| Crystal | Symmetry | Case | Functional | Remark | Result | experiment |
|---|---|---|---|---|---|---|
| VSe | P6₃/mmc | -2% uniaxial strain along [0001] | DFT-r2SCAN | not the ground state | theoretical band gap 0.0 eV | - |
| ordered Ga₀.₈Al₀.₂N | I4̄m2 | - | DFT-r2SCAN | - | theoretical band gap 2.6 eV | Ga0.8Al0.2N (alloy, P63mc): optical gap 3.88 eV (film, 298 K, n-type, on sapphire, transmission cut-off near 320 nm, optical transmission) |
| Co2NiZnN | P4/mmm | - | DFT-PBEsol | without LO-TO splitting | maximum zone-center phonon frequency (no LO-TO splitting) 624 1/cm | - |
| InGaBAlP₄ | Pm | -2.4% uniaxial strain along [001] | DFT-r2SCAN | - | E(ε) − E(0) 5.516 meV per atom; σ (uniaxial, tension positive) -3.765 GPa | - |